Computed values

YScCmSbO7 (Imma) / DFT-HSE06 / theoretical band gap 4.22 eV
Y2PtCuGa4 (Amm2) / DFT-r2SCAN / formation energy -0.79 eV/atom
zirconium vanadium boride (ZrVB4) (P6/mmm) / DFT-r2SCAN / permittivity at 633 nm (ε1) -3.2 / permittivity at 633 nm (ε2) 15
intermetallic SmMgGa (P-62m) / DFT-r2SCAN (remark: 4f levels left out) / theoretical band gap 0.00 eV
C8H6CuN8 (C2/c) / r²SCAN+rVV10 / other spins edge below the valence band top 0.04 eV / other spins edge above the conduction band bottom 1.95 eV
magnesium tantalum ruthenium boride (MgTa2Ru5B2) (P4/mbm) / DFT-r2SCAN / reflectance (450 nm) 54 % / reflectance (550 nm) 54 % / reflectance (633 nm) 50 % / reflectance (650 nm) 50 %
cesium rubidium selenide (CsRbSe3) (Cmc21) / r²SCAN + spin-orbit coupling / valence spin splitting 7 meV / conduction spin splitting 0.00 meV
La2BC (C2/m) / r²SCAN+rVV10 / bulk modulus 39 GPa